{"formula": "a-HfO₂ with 6.7 F/nm²", "case": "MoO2Cl2 adsorbed on a full inhibitor layer of (dimethylamino)trimethylsilane (bound by SiMe3(NMe2) + F* → C2H6N* + SiC3H9F; 2.5 per nm²), less one molecule per cell,, 1.19 nm² of surface per supercell", "xc": "transition-state theory on rev-vdW-DF2//r2SCAN+rVV10", "remark": "not checked against measurements; one patch of a glass that a learned potential made; the slab has a lower form; with estimated vibrations", "E_a(molecular desorption, 400 °C) in the Arrhenius rate law [eV]": 0.99, "250 °C rate constant for desorption as the intact molecule, as log10(k/s⁻¹)": 8.5, "400 °C rate constant for desorption as the intact molecule, as log10(k/s⁻¹)": 10.7, "550 °C rate constant for desorption as the intact molecule, as log10(k/s⁻¹)": 12.0}